Computed values

formula & system & functional & remark & result \\
\hline
amorphous indium gallium oxide with an atomic In:Ga ratio of 2:1 & O atom (bonded to 1 In and 2 Ga; 2.93 Å from the defect) at an O vacancy holding two H (charge +2; as one H on metal and a hydroxyl; the missing O was bonded to 4 In; nearest metals In at 2.1 Å, In at 2.2 Å, In at 2.5 Å, In at 2.6 Å and Ga at 3.6 Å) & LAK on r2SCAN geometries & such values missed their lab check; a learned potential made the glass & electric quadrupole coupling constant C_Q of the O-17 nucleus 5.36 MHz \\
non-crystalline In–Ga–Zn oxide with [In]:[Ga]:[Zn] = 3:2:1 & O atom (bonded to 2 In and 1 Ga; 3.33 Å from the defect) at interstitial H (charge -1; as H on metal; nearest metals In at 1.8 Å, Ga at 2.4 Å, Ga at 2.9 Å, In at 2.9 Å and Zn at 3.0 Å) & LAK on r2SCAN geometries & such values missed their lab check; a learned potential made the glass; usually not the lowest form at this charge & electric quadrupole coupling constant C_Q of the O-17 nucleus -3.73 MHz \\
amorphous indium gallium oxide with an atomic In:Ga ratio of 1:5 & O atom (bonded to 3 Ga; 2.98 Å from the defect) at an O vacancy holding one H (charge +1; as H on metal; the missing O was bonded to 3 Ga; nearest metals Ga at 1.8 Å, Ga at 2.0 Å, Ga at 2.1 Å, Ga at 3.1 Å and Ga at 3.6 Å) & r2SCAN & such values missed their lab check; a learned potential made the glass & electric quadrupole coupling constant C_Q of the O-17 nucleus 5.36 MHz; EFG tensor asymmetry 0.27 \\
amorphous gallium zinc oxide with an atomic Ga:Zn ratio of 2:1 & O atom (bonded to 1 Ga and 3 Zn at 1.93 to 2.02 Å), defect-free, quenched sample 3 & HSE06 on r2SCAN geometries & such values missed their lab check; a learned potential made the glass & electric quadrupole coupling constant C_Q of the O-17 nucleus -2.74 MHz \\
amorphous gallium zinc oxide with an atomic Ga:Zn ratio of 5:1 & O atom (bonded to 2 Ga and 1 Zn; 3.60 Å from the defect) at interstitial H (charge -1; as a hydroxyl; nearest metals Zn at 2.5 Å, Ga at 2.5 Å, Zn at 2.6 Å, Ga at 2.8 Å and Ga at 3.0 Å) & HSE06 on r2SCAN geometries & such values missed their lab check; a learned potential made the glass; metals trap two of the electrons & electric quadrupole coupling constant C_Q of the O-17 nucleus 6.34 MHz \\
amorphous gallium zinc oxide with an atomic Ga:Zn ratio of 1:2 & O atom (bonded to 2 Ga and 1 Zn; 3.10 Å from the defect) at an O vacancy (charge 0; the missing O was bonded to 3 Ga and 1 Zn; nearest metals Ga at 1.6 Å, Ga at 1.7 Å, Ga at 2.1 Å, Zn at 2.4 Å and Ga at 3.1 Å) & LAK on r2SCAN geometries & such values missed their lab check; a learned potential made the glass & electric quadrupole coupling constant C_Q of the O-17 nucleus 4.39 MHz \\
amorphous indium gallium oxide with an atomic In:Ga ratio of 1:1 & O atom (bonded to 2 In and 2 Ga; 2.88 Å from the defect) at an O vacancy (charge +2; the missing O was bonded to 3 Ga; nearest metals Ga at 2.0 Å, Ga at 2.2 Å, Ga at 2.3 Å, Ga at 3.2 Å and In at 3.5 Å) & LAK on r2SCAN geometries & such values missed their lab check; a learned potential made the glass & electric quadrupole coupling constant C_Q of the O-17 nucleus 3.19 MHz \\
non-crystalline In–Ga–Zn oxide with [In]:[Ga]:[Zn] = 2:1:2 & O atom (bonded to 2 In and 2 Zn; 3.95 Å from the defect) at interstitial H (charge -1; as a hydroxyl; nearest metals Zn at 2.3 Å, Zn at 2.4 Å, In at 2.4 Å, Zn at 2.5 Å and Ga at 3.3 Å) & LAK on r2SCAN geometries & such values missed their lab check; a learned potential made the glass; it may ionize in a larger cell; metals trap two of the electrons, and in HSE06 such forms are almost never as stable as charge +1 & electric quadrupole coupling constant C_Q of the O-17 nucleus -1.62 MHz \\
non-crystalline In–Ga–Zn oxide with [In]:[Ga]:[Zn] = 2:1:3 & O atom (bonded to 1 In, 1 Ga and 2 Zn at 1.81 to 2.31 Å), defect-free, quenched sample 7 & HSE06 on r2SCAN geometries & such values missed their lab check; a learned potential made the glass & electric quadrupole coupling constant C_Q of the O-17 nucleus 3.41 MHz \\
amorphous indium gallium oxide with an atomic In:Ga ratio of 1:2 & O atom (bonded to 1 In and 2 Ga; 3.38 Å from the defect) at an O vacancy (charge 0; the missing O was bonded to 2 In and 1 Ga; nearest metals Ga at 1.4 Å, In at 2.1 Å, In at 2.5 Å, Ga at 2.9 Å and Ga at 3.3 Å) & r2SCAN & such values missed their lab check; a learned potential made the glass; the sign means little, as η is near 1 & electric quadrupole coupling constant C_Q of the O-17 nucleus 5.22 MHz; EFG tensor asymmetry 0.92 \\
amorphous indium zinc oxide with an atomic In:Zn ratio of 1:2 & O atom (bonded to 3 In and 1 Zn; 2.95 Å from the defect) at interstitial H (charge -1; as a hydroxyl; nearest metals Zn at 2.3 Å, Zn at 2.5 Å, In at 2.6 Å, In at 2.6 Å and In at 2.8 Å) & LAK on r2SCAN geometries & such values missed their lab check; a learned potential made the glass; it may ionize in a larger cell; metals trap two of the electrons, and in HSE06 such forms are almost never as stable as charge +1; includes a lasting rearrangement of the glass & electric quadrupole coupling constant C_Q of the O-17 nucleus 1.43 MHz \\
non-crystalline In–Ga–Zn oxide with [In]:[Ga]:[Zn] = 3:1:2 & O atom (bonded to 3 In and 1 Ga; 3.23 Å from the defect) at an O vacancy holding one H (charge -1; as H on metal; the missing O was bonded to 1 In and 2 Zn; nearest metals Zn at 1.8 Å, In at 1.9 Å, Zn at 1.9 Å, In at 3.1 Å and Ga at 3.5 Å) & HSE06 on r2SCAN geometries & such values missed their lab check; a learned potential made the glass; it may ionize in a larger cell; metals trap two of the electrons, and in HSE06 such forms are almost never as stable as charge +1 & electric quadrupole coupling constant C_Q of the O-17 nucleus -2.14 MHz \\
amorphous In-Ga-Zn oxide (In:Ga:Zn = 1:3:2) & O atom (bonded to 1 In, 1 Ga and 2 Zn; 3.38 Å from the defect) at an O vacancy holding one H (charge +1; as H on metal; the missing O was bonded to 2 In, 1 Ga and 1 Zn; nearest metals In at 2.0 Å, Zn at 2.1 Å, In at 2.4 Å, Ga at 3.0 Å and Ga at 3.3 Å) & r2SCAN & such values missed their lab check; a learned potential made the glass & electric quadrupole coupling constant C_Q of the O-17 nucleus 3.39 MHz; EFG tensor asymmetry 0.48 \\
non-crystalline In–Ga–Zn oxide with [In]:[Ga]:[Zn] = 5:1:3 & O atom (bonded to 2 In and 2 Zn; 3.28 Å from the defect) at an O vacancy (charge +2; the missing O was bonded to 2 In and 1 Ga; nearest metals In at 1.4 Å, In at 2.5 Å, Zn at 2.9 Å, Ga at 3.0 Å and Zn at 3.3 Å) & HSE06 on r2SCAN geometries & such values missed their lab check; a learned potential made the glass; includes a lasting rearrangement of the glass & electric quadrupole coupling constant C_Q of the O-17 nucleus -2.42 MHz \\
non-crystalline In–Ga–Zn oxide with [In]:[Ga]:[Zn] = 5:1:6 & O atom (bonded to 2 In and 2 Zn; 3.85 Å from the defect) at interstitial H (charge -1; as H on metal; nearest metals Zn at 1.6 Å, In at 2.0 Å, In at 3.3 Å, In at 3.3 Å and Zn at 3.4 Å) & r2SCAN & such values missed their lab check; a learned potential made the glass; usually not the lowest form at this charge & electric quadrupole coupling constant C_Q of the O-17 nucleus -2.47 MHz; EFG tensor asymmetry 0.45 \\
non-crystalline In–Ga–Zn oxide with [In]:[Ga]:[Zn] = 1:3:6 & O atom (bonded to 2 Ga and 1 Zn; 3.63 Å from the defect) at an O vacancy holding one H (charge -1; as H on metal; the missing O was bonded to 4 Zn; nearest metals Zn at 1.6 Å, Zn at 1.8 Å, Zn at 1.8 Å, Zn at 2.3 Å and Zn at 3.1 Å) & LAK on r2SCAN geometries & such values missed their lab check; a learned potential made the glass; metals trap two of the electrons, and in HSE06 such forms are almost never as stable as charge +1; the sign means little, as η is near 1 & electric quadrupole coupling constant C_Q of the O-17 nucleus -4.48 MHz \\
non-crystalline In–Ga–Zn oxide with [In]:[Ga]:[Zn] = 4:1:1 & O atom (bonded to 1 In, 1 Ga and 1 Zn at 1.83 to 2.06 Å), defect-free, quenched sample 7 & r2SCAN & such values missed their lab check; a learned potential made the glass & electric quadrupole coupling constant C_Q of the O-17 nucleus 5.22 MHz; EFG tensor asymmetry 0.41 \\
amorphous indium zinc oxide with an atomic In:Zn ratio of 2:1 & O atom (bonded to 3 In; to 4 In without the defect; 2.43 Å from the defect) at an O vacancy holding one H (charge +1; as H on metal; the missing O was bonded to 4 In; nearest metals In at 2.1 Å, In at 2.2 Å, In at 2.4 Å, In at 2.8 Å and Zn at 3.7 Å) & HSE06 on r2SCAN geometries & such values missed their lab check; a learned potential made the glass; the structure isn't a minimum in HSE06 & electric quadrupole coupling constant C_Q of the O-17 nucleus 5.46 MHz \\
non-crystalline In–Ga–Zn oxide with [In]:[Ga]:[Zn] = 2:1:1 & O atom (bonded to 3 In and 1 Zn; 3.30 Å from the defect) at an O vacancy with one H 2.3 Å away (charge -1; as H on metal; the missing O was bonded to 1 In and 2 Ga; the metals nearest to the vacant site are Ga at 1.7 Å, In at 1.7 Å, Ga at 2.2 Å, Zn at 3.2 Å and In at 3.2 Å) & r2SCAN & such values missed their lab check; a learned potential made the glass; it may ionize in a larger cell; metals trap two of the electrons, and in HSE06 such forms are almost never as stable as charge +1 & electric quadrupole coupling constant C_Q of the O-17 nucleus -2.97 MHz; EFG tensor asymmetry 0.48 \\
non-crystalline In–Ga–Zn oxide with [In]:[Ga]:[Zn] = 1:2:1 & O atom (bonded to 2 Ga and 1 Zn; 3.90 Å from the defect) at an O vacancy holding two H (charge +2; as one H on metal and a hydroxyl; the missing O was bonded to 2 In, 1 Ga and 1 Zn; nearest metals Zn at 2.0 Å, In at 2.2 Å, In at 2.3 Å, Ga at 2.5 Å and In at 3.4 Å) & HSE06 on r2SCAN geometries & such values missed their lab check; a learned potential made the glass & electric quadrupole coupling constant C_Q of the O-17 nucleus 5.18 MHz \\
reduced-density amorphous InGaZnO4 (ρ = 5.24 g cm⁻³) & O atom (bonded to 1 In, 2 Ga and 1 Zn; to 2 Ga and 1 Zn without the defect; 3.17 Å from the defect) at an O vacancy holding one H (charge -1; as H on metal; the missing O was bonded to 2 In and 1 Zn; nearest metals In at 1.5 Å, In at 1.8 Å, Zn at 2.1 Å, Ga at 3.3 Å and Zn at 3.5 Å) & HSE06 on r2SCAN geometries & such values missed their lab check; a learned potential made the glass; it may ionize in a larger cell; metals trap two of the electrons, and in HSE06 such forms are almost never as stable as charge +1 & electric quadrupole coupling constant C_Q of the O-17 nucleus 3.85 MHz \\
non-crystalline In–Ga–Zn oxide with [In]:[Ga]:[Zn] = 3:1:1 & O atom (bonded to 3 In and 1 Ga at 2.01 to 2.19 Å), defect-free, quenched sample 5 & HSE06 on r2SCAN geometries & such values missed their lab check; a learned potential made the glass & electric quadrupole coupling constant C_Q of the O-17 nucleus -1.28 MHz \\
non-crystalline In–Ga–Zn oxide with [In]:[Ga]:[Zn] = 10:1:1 & O atom (bonded to 4 In; 3.23 Å from the defect) at an O vacancy holding two H (charge 0; as two H on metals; the missing O was bonded to 3 In and 1 Ga; nearest metals Ga at 1.8 Å, In at 2.3 Å, In at 2.4 Å, In at 2.5 Å and In at 3.6 Å) & r2SCAN & such values missed their lab check; a learned potential made the glass; includes a lasting rearrangement of the glass & electric quadrupole coupling constant C_Q of the O-17 nucleus -0.82 MHz; EFG tensor asymmetry 0.35 \\
amorphous indium zinc oxide with an atomic In:Zn ratio of 1:1 & O atom (bonded to 3 In and 1 Zn at 1.93 to 2.18 Å), defect-free, quenched sample 7 & r2SCAN & such values missed their lab check; a learned potential made the glass; the sign means little, as η is near 1 & electric quadrupole coupling constant C_Q of the O-17 nucleus -1.79 MHz; EFG tensor asymmetry 0.93 \\
non-crystalline In–Ga–Zn oxide with [In]:[Ga]:[Zn] = 1:1:4 & O atom (bonded to 1 In, 1 Ga and 1 Zn at 1.81 to 2.20 Å), defect-free, quenched sample 5 & r2SCAN & such values missed their lab check; a learned potential made the glass & electric quadrupole coupling constant C_Q of the O-17 nucleus 4.10 MHz; EFG tensor asymmetry 0.85 \\
non-crystalline In–Ga–Zn oxide with [In]:[Ga]:[Zn] = 2:3:1 & O atom (bonded to 2 In and 1 Ga at 1.87 to 2.15 Å), defect-free, quenched sample 6 & HSE06 on r2SCAN geometries & such values missed their lab check; a learned potential made the glass & electric quadrupole coupling constant C_Q of the O-17 nucleus 7.14 MHz \\
amorphous indium zinc oxide with an atomic In:Zn ratio of 1:3 & O atom (bonded to 1 In and 3 Zn; to 1 In and 2 Zn without the defect; 2.41 Å from the defect) at interstitial H (charge -1; as H on metal; nearest metals Zn at 1.7 Å, In at 1.9 Å, Zn at 2.2 Å, In at 2.5 Å and Zn at 2.9 Å) & HSE06 on r2SCAN geometries & such values missed their lab check; a learned potential made the glass; usually not the lowest form at this charge & electric quadrupole coupling constant C_Q of the O-17 nucleus 1.95 MHz \\
amorphous indium zinc oxide with an atomic In:Zn ratio of 1:5 & O atom (bonded to 1 In and 3 Zn; 3.42 Å from the defect) at an O vacancy (charge +2; the missing O was bonded to 1 In and 3 Zn; nearest metals Zn at 2.0 Å, Zn at 2.2 Å, Zn at 2.5 Å, In at 2.6 Å and In at 3.3 Å) & LAK on r2SCAN geometries & such values missed their lab check; a learned potential made the glass & electric quadrupole coupling constant C_Q of the O-17 nucleus 2.69 MHz \\
amorphous In2O3 & O atom (bonded to 3 In; to 4 In without the defect; 1.86 Å from the defect) at interstitial H (charge +1; as a hydroxyl; nearest metals In at 2.4 Å, In at 2.6 Å, In at 2.7 Å, In at 2.9 Å and In at 3.0 Å) & HSE06 on r2SCAN geometries & such values missed their lab check; a learned potential made the glass; the sign means little, as η is near 1 & electric quadrupole coupling constant C_Q of the O-17 nucleus 4.66 MHz \\
non-crystalline In–Ga–Zn oxide with [In]:[Ga]:[Zn] = 4:2:3 & O atom (bonded to 1 In and 2 Ga; 3.02 Å from the defect) at an O vacancy (charge +2; the missing O was bonded to 1 In, 1 Ga and 1 Zn; nearest metals In at 2.3 Å, Zn at 2.7 Å, Zn at 2.7 Å, Ga at 3.2 Å and Ga at 3.4 Å) & r2SCAN & such values missed their lab check; a learned potential made the glass; includes a lasting rearrangement of the glass & electric quadrupole coupling constant C_Q of the O-17 nucleus 4.75 MHz; EFG tensor asymmetry 0.15 \\
non-crystalline In–Ga–Zn oxide with [In]:[Ga]:[Zn] = 1:1:2 & O atom (bonded to 2 In, 1 Ga and 1 Zn at 1.86 to 2.44 Å), defect-free, quenched sample 7 & r2SCAN & such values missed their lab check; a learned potential made the glass; the sign means little, as η is near 1 & electric quadrupole coupling constant C_Q of the O-17 nucleus 2.68 MHz; EFG tensor asymmetry 0.93 \\
amorphous indium zinc oxide with an atomic In:Zn ratio of 5:1 & O atom (bonded to 4 In; 3.78 Å from the defect) at interstitial H (charge -1; as a hydroxyl; nearest metals Zn at 2.4 Å, In at 2.6 Å, In at 2.6 Å, In at 2.7 Å and In at 2.9 Å) & LAK on r2SCAN geometries & such values missed their lab check; a learned potential made the glass; metals trap two of the electrons, and in HSE06 such forms are almost never as stable as charge +1; includes a lasting rearrangement of the glass & electric quadrupole coupling constant C_Q of the O-17 nucleus 2.11 MHz \\